First-principles data

Crystal	Symmetry	Theory	Remark	Highest magnetic moment on any atom [μB]	Saturation magnetisation μ_0M_s [T]	Energy gain of the FM state over the most stable alternative spin configuration [meV per magnetic atom]
Ge1 O60 W19	P1	r2SCAN+U	the magnetic order is undecided	0.74	0.02	0.0